DFT results

gas-phase dissociative ionization e⁻ + GeH2(iBu) → GeH(iBu) + H⁺ + 2 e⁻
functional: PBE0-D3(BJ)//ωB97X-D3(BJ)
remark: not checked against measurements
0 K thermochemical threshold energy: 16.02 eV

the gas-phase dissociative ionization e⁻ + ZrCl3(OPh) → ZrCl2(OPh) + Cl⁺ + 2 e⁻
functional: PBE0-D3(BJ)//ωB97X-D3(BJ)
remark: not checked against measurements
0 K thermochemical threshold energy: 17.92 eV

gas-phase dissociative ionization e⁻ + Sn(allyl)Me3 → SnMe3 + allyl⁺ + 2 e⁻
functional: r²SCAN-D4//ωB97X-D3(BJ)
remark: not checked against measurements
0 K thermochemical threshold energy: 10.32 eV

the gas-phase dissociative ionization e⁻ + Si(NMe2)2(OMe) → Si(NMe2)2⁺ + OCH3 + 2 e⁻
functional: B2GP-PLYP-D3(BJ)//ωB97X-D3(BJ)
remark: not checked against measurements
0 K thermochemical threshold energy: 10.31 eV

dissociative attachment process e + V(CF3)Cl3 → Cl⁻ + V(CF3)Cl2 in the gas phase
functional: ωB97M-V//ωB97X-D3(BJ)
remark: not checked against measurements
0 K thermochemical threshold energy: -0.45 eV

gas-phase dissociative electron attachment e⁻ + AlCl(NEt2) → Al(NEt2) + Cl⁻
functional: PBE0-D3(BJ)//ωB97X-D3(BJ)
remark: not checked against measurements
0 K thermochemical threshold energy: -0.09 eV

the gas-phase dissociative ionization e⁻ + Ni(CO)3(CNMe) → Ni(CO)2(CNMe)⁺ + CO + 2 e⁻, CNMe: methyl isocyanide
functional: ωB97M-V//ωB97X-D3(BJ)
remark: not checked against measurements; far from the other functionals; the double hybrid and the other functionals disagree
0 K thermochemical threshold energy: 7.47 eV

gas-phase dissociative electron attachment e⁻ + Cu(acac)(CO) → Cu(acac)⁻ + CO, acac: acetylacetonato
functional: B2GP-PLYP-D3(BJ)//ωB97X-D3(BJ)
remark: not checked against measurements
0 K thermochemical threshold energy: 1.46 eV

fragmentation of the vapor-phase BF3(py) complex on electron capture into a BF3⁻ ion and a pyridine molecule, py: pyridine
functional: ωB97M-V//ωB97X-D3(BJ)
remark: not checked against measurements
0 K thermochemical threshold energy: 1.58 eV

gas-phase dissociative ionization e⁻ + Ru(CO)(CNMe) → Ru(CNMe)⁺ + CO + 2 e⁻, CNMe: methyl isocyanide
functional: ωB97M-V//ωB97X-D3(BJ)
remark: not checked against measurements; unsure, as CCSD(T) disagrees; a ground state's spin is unsure
0 K thermochemical threshold energy: 7.77 eV

gas-phase dissociative ionization e⁻ + Ru(PhEt)(C4H6) → Ru(PhEt)⁺ + 1,3-C4H6 + 2 e⁻, PhEt: ethylbenzene, ligand: butadiene
functional: PBE0-D3(BJ)//ωB97X-D3(BJ)
remark: not checked against measurements
0 K thermochemical threshold energy: 9.61 eV

gas-phase EI fragmentation CHI2 + e⁻ → [CI2]⁺ + H + 2e⁻
functional: CCSD(T)//ωB97X-D3(BJ)
remark: not checked against measurements
0 K thermochemical threshold energy: 11.95 eV

gas-phase dissociative electron attachment e⁻ + NiCpH → NiCp + H⁻
functional: r²SCAN-D4//ωB97X-D3(BJ)
remark: not checked against measurements
0 K thermochemical threshold energy: 2.45 eV

gas-phase ion-pair formation e⁻ + RhMe(CO)4 → Rh(CO)4⁺ + CH3⁻ + e⁻
functional: ωB97M-V//ωB97X-D3(BJ)
remark: not checked against measurements
0 K thermochemical threshold energy: 8.40 eV

gas-phase dissociative ionization e⁻ + InMe3(SMe2) → InMe3 + Me2S⁺ + 2 e⁻
functional: PBE0-D3(BJ)//ωB97X-D3(BJ)
remark: not checked against measurements
0 K thermochemical threshold energy: 9.01 eV

gas-phase DEA channel Sn(OH)3 + e⁻ → Sn(OH)2 + OH⁻
functional: B2GP-PLYP-D3(BJ)//ωB97X-D3(BJ)
remark: not checked against measurements
0 K thermochemical threshold energy: -0.04 eV